dissociation of adsorbed AlCl3F into adsorbed AlCl3 and an adsorbed F atom on Al-terminated γ-TiAl(110) by r²SCAN+rVV10//rev-vdW-DF2 (remark: this method puts whole depositions too far uphill; the slab's lower magnetic state isn't used) → reaction energy with each species adsorbed separately 0.11 eV
the reaction CH2NH* → CH2N* + H* on Mo/Si-terminated tetragonal MoSi2(110) by RPBE//rev-vdW-DF2 (remark: not checked against measurements) → reaction energy with each species adsorbed separately -0.03 eV
*CH₂NH₂ → *CHNH₂ + *H on TaSi₂(10-12) (Si-terminated) by r²SCAN+rVV10//rev-vdW-DF2 (remark: not checked against measurements; the surface itself rearranges) → reaction energy with each species adsorbed separately 0.37 eV
the reaction Mo((CH3)3CN)* → Mo* + (CH3)3CN* on Mo(111) by RPBE//rev-vdW-DF2 (remark: this method puts whole depositions too far uphill) → reaction energy with each species adsorbed separately 0.47 eV
surface reaction Ta(NH)Cl₄(a) → TaNCl₄(a) + H(a) on the N termination of ε-TaN(10-11) by optB88-vdW//rev-vdW-DF2 (remark: this method puts whole depositions too far uphill; a bond is so stretched that an adsorbate may be little more than its pieces) → reaction energy with each species adsorbed separately 0.24 eV
amorphous HfO₂ with 6.7 OH/nm², reaction O-[C4H12NSi]* + Hf(NEtMe)4 → O-Hf(NEtMe)3* + [C4H12NSi]NEtMe (Hf(NEtMe)4 = tetrakis(ethylmethylamido)hafnium) at a full inhibitor layer of bis(dimethylamino)dimethylsilane (bound by SiMe2(NMe2)2 + H* → SiC4H12N* + C2H7N; 1.7 per nm²), less one molecule per cell,, supercell area of 1.19 nm² by r²SCAN+rVV10 (remark: not checked against measurements; one patch of a glass that a learned potential made) → reaction energy from the separated reactants to the adsorbed products -0.57 eV, overall energy change of reaction from isolated reactants to isolated products -0.25 eV
CHCHCHCHCH* dissociation into CHCHCH* and C₂H₂* on the Ni/Si-terminated NiSi(111) surface by r²SCAN+rVV10//rev-vdW-DF2 (remark: not checked against measurements) → reaction energy with each species adsorbed separately -0.75 eV
amorphous Al₂O₃ with 7.2 OH/nm², reaction O-H* + MoO2Cl2 → O-MoO2Cl* + HCl at a full inhibitor layer of methanethiol (bound by MeSH + OH* → CH3S* + H2O; 4.5 per nm²), less one molecule per cell,, supercell area of 1.11 nm² by rev-vdW-DF2//r²SCAN+rVV10 (remark: not checked against measurements; one patch of a glass that a learned potential made; the separated products may be too high; the slab has a lower form) → overall energy change of reaction from isolated reactants to isolated products -0.20 eV
the reaction Al(N(CH3)3)* → Al* + N(CH3)3* on Cu(111) by r²SCAN+rVV10//rev-vdW-DF2 (remark: this method puts whole depositions too far uphill) → reaction energy with each species adsorbed separately 0.43 eV
decomposition of surface-bound CH₃C to surface-bound CH₂C and hydrogen adatom on Rh(211) by r²SCAN+rVV10//rev-vdW-DF2 (remark: not checked against measurements; the slab's lower magnetic state isn't used) → reaction energy with each species adsorbed separately -0.18 eV
(0001) surface of β-Si₃N₄ terminated by NH₂ (6.0 nm⁻²) and NH (6.0 nm⁻²), etch step (*N)ZrF3 + HF(g) → *NH + ZrF4(g) (HF breaking the last Zr-N back bond; once the site has reacted with 2 HF; Zr in place of the reacting Si atom; the site also has a dative bond to *NH2), in-plane cell area of 1.50 nm² by HSE06-D3(BJ)//r²SCAN+rVV10 (remark: not checked against measurements) → relative energy of the separated products (separated reactants = 0) 0.51 eV, reaction energy from separated reactants to adsorbed products -1.41 eV, desorption energy of the gas-phase product 1.92 eV
amorphous SiO₂ with 4.1 OH/nm², reaction O-[C4H12NSi]* + Ti(NMe2)4 → O-Ti(NMe2)3* + [C4H12NSi]NMe2 (Ti(NMe2)4 = tetrakis(dimethylamido)titanium) at a full inhibitor layer of bis(dimethylamino)dimethylsilane (bound by SiMe2(NMe2)2 + H* → SiC4H12N* + C2H7N; 2.1 per nm²), supercell area of 1.45 nm² by optB88-vdW//r²SCAN+rVV10 (remark: not checked against measurements; one patch of a glass that a learned potential made; the slab has a lower form) → reaction energy from the separated reactants to the adsorbed products 0.30 eV, overall energy change of reaction from isolated reactants to isolated products -0.26 eV
reaction Ru(C6H6)(chd)* → Ru(chd)* + C6H6* on Ru(0001), chd: 1,3-cyclohexadiene by rev-vdW-DF2 (remark: this method puts whole depositions too far uphill) → reaction energy with each species adsorbed separately -2.52 eV
bond scission of adsorbed RuCl(CO) that gives RuCl* and CO* on the Al-terminated (100) surface of RuAl by rev-vdW-DF2 (remark: this method puts whole depositions too far uphill) → reaction energy with each species adsorbed separately 1.24 eV
pristine tetragonal SrTiO₃(001) with SrO termination, etch step *OH + *OH → *O + H2O(g) (H2O forming from OH and a neighbouring OH; once the site has reacted with 2 HCl), cell area 1.21 nm² by RPBE//r²SCAN+rVV10 (remark: not checked against measurements; the initial surface may have a lower form; the product is barely a minimum) → ΔEr for forming the adsorbed products, before they desorb 0.29 eV
stepped Si(001)-(2×1) with rebonded SB steps, H-terminated except at the reaction site, reaction C2H2(g) → C2H2* (addition to dangling bonds; one C atom bonds to each site) at two neighbouring rebonded atoms at a step's foot (bare Si and bare Si), surface supercell of 4.73 nm² by r²SCAN+rVV10 (remark: not checked against measurements) → energy of the product relative to the separated reactants -3.35 eV
Mo(NH)I₂* → Mo(NH)I* + I* on the Mo/N-terminated β-Mo₂N(001) surface by r²SCAN+rVV10//rev-vdW-DF2 (remark: this method puts whole depositions too far uphill; the program warned about an electronic state) → reaction energy with each species adsorbed separately -0.48 eV
*CH₃CCHC(CH₃)O → *CH₃CCHCCH₃ + *O on the Al/Sc-terminated Al₃Sc(111) facet by rev-vdW-DF2 (remark: not checked against measurements) → reaction energy with each species adsorbed separately -1.70 eV
bare (100) face of TiN, reaction [C4H10N]* + Ru(tmm)(CO)3 → [C4H10N]Ru(tmm)(CO)2* + CO (Ru(tmm)(CO)3 = tricarbonyl(trimethylenemethane)ruthenium) at a full inhibitor layer of butylamine (bound by BuNH2 → C4H10N* + ½ H2; 5.6 per nm²), less one molecule per cell,, supercell area of 1.78 nm² by rev-vdW-DF2//r²SCAN+rVV10 (remark: not checked against measurements) → reaction energy from the separated reactants to the adsorbed products 1.59 eV
bare a-InGaZnO₄, etch step *Zn + *OH + HCl(g) → *Zn-Cl + H2O(g) (HCl turning OH into H2O, with its Cl going to Zn; once the site has reacted with 1 HCl), cell area 1.16 nm² by HSE06-D3(BJ)//r²SCAN+rVV10 (remark: not checked against measurements; one patch of a glass that a learned potential made) → ΔEr from isolated reactants to desorbed products 0.31 eV
*SiH₃SiH₂ → *SiH₃ + *SiH₂ on the Si-terminated (112) facet of tetragonal-phase WSi₂ by optB88-vdW//rev-vdW-DF2 (remark: not checked against measurements) → reaction energy with each species adsorbed separately -0.47 eV
decomposition of surface-bound SiF₃ to surface-bound SiF₂ and fluorine adatom on Ir(111) by r²SCAN+rVV10//rev-vdW-DF2 (remark: not checked against measurements) → reaction energy with each species adsorbed separately 1.14 eV
*CH₃C(C)CH₃ + *O → *CH₃C(C)CH₂ + *OH on W(110) by optB88-vdW//rev-vdW-DF2 (remark: not checked against measurements) → reaction energy with each species adsorbed separately 0.70 eV
the reaction cyclo[C(CH2CH3)(SiI2)CHCHCHCH]* → cyclo[C(CH2CH3)(SiI)CHCHCHCH]* + I* on Si-terminated NiSi2(111) by optB88-vdW//rev-vdW-DF2 (remark: not checked against measurements) → reaction energy with each species adsorbed separately -0.54 eV